| Formula | System | Method | Local magnetic moment on the Mn solute [μB] |
|---|---|---|---|
| Mn substituting for Si at the (131) twin boundary in C54 TiSi2 | 1.37 solute atoms per nm², with a the shortest axis and c the longest | DFT-LDA | 2.47 |
| Mn guest atoms at the symmetric (202̄1)[12̄10] tilt boundary of hcp Ru | substituting for Ru, 1.39 solute atoms per nm² | DFT (PBEsol) | 2.87 |
| Mn_Al at the Σ5(210)[001] STGB in NiAl (CsCl structure) | 1.36 solute atoms per nm² | DFT (PBEsol) | 3.32 |
| Mn substituting for Si at the Σ3 (112)[1-10] symmetric tilt grain boundary in fluorite CoSi2 | 2.89 solute atoms per nm² | DFT-LDA | 2.38 |